First-principles data

GeTi in F-43m, cubic was studied in HSE06 (remark: doubtful: the step to a band edge, which was taken from another method's bands, may not hold here), where its calculated lowest direct bandgap equals 0.790 eV.

anatase TiO2 in I41/amd (at 2 GPa) was studied in GW (G₀W₀@PBE), where its calculated lowest direct bandgap equals 3.975 eV. Experimentally, TiO2 (anatase, I41/amd) at ambient pressure has a smallest direct gap of 3.5 eV.

GeIn2O7Si in Cm, monoclinic (-1.5% biaxial strain parallel to (001)) was studied in PBEsol, where its calculated lowest direct bandgap equals 2.638 eV.

GaInO3 II (at the lattice parameters of LuGaO3) was studied in HSE06, where its calculated lowest direct bandgap equals 3.411 eV. When unstrained GaInO3 (β-Ga2O3 type, C2/m) is measured, the band gap is 3.3 eV (approximate).

Hf4Se7Te in Pm, monoclinic (+2% biaxial strain parallel to (001)) was studied in rev-vdW-DF2 (remark: doubtful: the gap is so narrow that the bands may be crossed or inverted), where its calculated lowest direct bandgap equals 0.087 eV.

An atomically thin sheet of GaCl3 (gallium(III) chloride) (at the lattice parameters of ScCl3) was studied in revPBE, where its calculated lowest direct bandgap equals 3.835 eV.

Within HSE06, CdSSnTe in R3m, rhombohedral is found to have a calculated lowest direct bandgap of 2.082 eV.

Mg2GeSiO6 in Cc was studied in HSE06@PBE, where its calculated lowest direct bandgap equals 5.704 eV.